Computed values

Within HSE06 hybrid DFT, orthorhombic LuTaO4 [Cmc2_1, #36] (+1% uniaxial strain parallel to [001]) is found to have a theoretical VBM–CBM gap of 5.05 eV.

orthorhombic Al2SnO5 [Pnnm, #58] was studied in r2SCAN meta-GGA, where its theoretical VBM–CBM gap equals 3.21 eV.

Experimentally, unstrained VO2 (phase not stated) has a band gap of 0.6 eV (approximate value). Within AM05, rutile VO2 [P4_2/mnm, #136] (shear strain of +2.25% between the [110] and [001] directions) is found to have a theoretical VBM–CBM gap of 0.00 eV.

Within PBEsol+DMFT, TiMnTe4 [C2/m] (at 6 GPa) is found to have a theoretical VBM–CBM gap of 0.00 eV.

tetragonal MgGeTe2 [P4/mmm, #123] was studied in vdW-DF-cx, where its theoretical VBM–CBM gap equals 0.00 eV.

Hf2N [I41/amd] was studied in GGA-PBEsol, where its theoretical VBM–CBM gap equals 0.00 eV.

Within vdW-DF-cx, orthorhombic WNb [Cmme, #67] is found to have a theoretical VBM–CBM gap of 0.00 eV.

Within PBEsol+D3, cubic Pb3P4 [P-43m, #215] (remark: doubtful: this method may have relaxed the cell to another structure than the given one) is found to have a theoretical VBM–CBM gap of 0.00 eV.

Experimentally, ZrS2 (P-3m1) has a band gap of 1.82 eV. hexagonal ZrS2 [P6_3mc, #186] was studied in r²SCAN+D3(BJ), where its theoretical VBM–CBM gap equals 1.29 eV.

orthorhombic ScHfNO2 [I2_12_12_1, #24] ((001) biaxial strain, ε = +2%) was studied in sX-LDA, where its theoretical VBM–CBM gap equals 3.10 eV.

Within GW (G₀W₀@r²SCAN), C6H4N2Se [P21/c] (at 3 GPa) is found to have a theoretical VBM–CBM gap of 5.14 eV.

Within r2SCAN meta-GGA, Hg3S2Se [P-4m2] is found to have a theoretical VBM–CBM gap of 0.00 eV.